formula  space group  case  method  remark  result  measured
rhombohedral elemental bismuth  R-3m  -0.8% biaxial strain in the (11-20) plane  HSE  -  lowest optical phonon at the zone centre (negative if imaginary) 91.06 cm⁻¹  -
MgAgAs  P4/nmm  on the lattice of MgAgSb  r²SCAN  -  lowest optical phonon at the zone centre (negative if imaginary) -54.71 cm⁻¹  -
B1 yttrium(III) nitride  -  +1.2% shear strain between [001] and [110]  GGA-PBEsol  -  lowest optical phonon at the zone centre (negative if imaginary) 187.7 cm⁻¹  -
HfWPt4  Pmmm  -  PET-OMat-S (machine-learned potential)  -  lowest optical phonon at the zone centre (negative if imaginary) 76.66 cm⁻¹  -
Lu4S  R-3m  on the lattice of Sc4S  MACE-MPA-0 (machine-learned potential)  -  lowest optical phonon at the zone centre (negative if imaginary) 38.40 cm⁻¹  -
thortveitite (scandium pyrosilicate)  -  -  r²SCAN  -  lowest optical phonon at the zone centre (negative if imaginary) 139.4 cm⁻¹; mean electronic relative permittivity 3.335; long-wavelength refractive index (mean over directions) 1.826  refractive index 1.793 (thortveitite, single crystal, at 589 nm, middle principal value)
Rb2Pt  Fm-3m  -  LDA  -  lowest optical phonon at the zone centre (negative if imaginary) 75.57 cm⁻¹  -
CrFe4Pd  F-43m  -  GGA-PBEsol  doubtful  lowest optical phonon at the zone centre (negative if imaginary) 132.8 cm⁻¹  -
Sr2PdH4  I4/mmm  on the lattice of Ca2PdH4  HSE  -  lowest optical phonon at the zone centre (negative if imaginary) 115.0 cm⁻¹  -
HfTi3Si2C6  P3m1  +0.75% biaxial strain in the (0001) plane  GGA-PBEsol  -  lowest optical phonon at the zone centre (negative if imaginary) 37.08 cm⁻¹  -
Nb3RuN4  P-3m1  -  GGA-PBEsol  -  lowest optical phonon at the zone centre (negative if imaginary) 116.9 cm⁻¹; resistivity from phonons at 300 K (in the basal plane) 56.20 μΩ cm; resistivity from phonons at 300 K (along c) 223.9 μΩ cm; electron-phonon coupling constant λ 1.098; electrons' mean free path at 300 K 2.134 nm  -
NO2  P-1  -  r2SCAN+D3(BJ)  -  lowest optical phonon at the zone centre (negative if imaginary) 77.12 cm⁻¹  -
InGa4AlSb6  P3m1  -4.5% uniaxial strain along [11-20]  GGA-PBEsol  -  lowest optical phonon at the zone centre (negative if imaginary) 24.90 cm⁻¹  -
ordered AlW0.5Mo0.5  Fm-3m  -  optB86b-vdW  -  lowest optical phonon at the zone centre (negative if imaginary) 98.79 cm⁻¹  -
GaAl3As2Sb2  P3m1  -  PET-OMat-S (machine-learned potential)  -  lowest optical phonon at the zone centre (negative if imaginary) 41.25 cm⁻¹  -
Cd3Hg2SeTe4  R3m  -0.8% biaxial strain in the (10-10) plane  r²SCAN  -  lowest optical phonon at the zone centre (negative if imaginary) 15.84 cm⁻¹  -
InSeF  C2/m  -  rVV10  -  lowest optical phonon at the zone centre (negative if imaginary) 62.14 cm⁻¹  -
CoNiAgAl  Pmm2  -  PET-OMat-S (machine-learned potential)  -  lowest optical phonon at the zone centre (negative if imaginary) 101.0 cm⁻¹  -
NbWS2Te2  P3m1  -  rVV10  -  lowest optical phonon at the zone centre (negative if imaginary) 19.28 cm⁻¹  -
CuAu-ordered copper aluminum selenide  -  +0.8% uniaxial strain along [110]  r2SCAN+D3(BJ)  -  lowest optical phonon at the zone centre (negative if imaginary) 50.11 cm⁻¹  -
Nb2MnRu  Fm-3m  -  PET-OMat-S (machine-learned potential)  -  lowest optical phonon at the zone centre (negative if imaginary) 188.9 cm⁻¹  -
BaMn2Sn2  I4/mmm  -  r²SCAN  -  lowest optical phonon at the zone centre (negative if imaginary) 40.65 cm⁻¹  -
BaYTe2  R-3m  -  MACE-MPA-0 (machine-learned potential)  -  lowest optical phonon at the zone centre (negative if imaginary) 77.98 cm⁻¹  -
LaLuPt2  Amm2  -  PET-MAD-S 1.6 (machine-learned potential)  -  lowest optical phonon at the zone centre (negative if imaginary) 60.11 cm⁻¹  -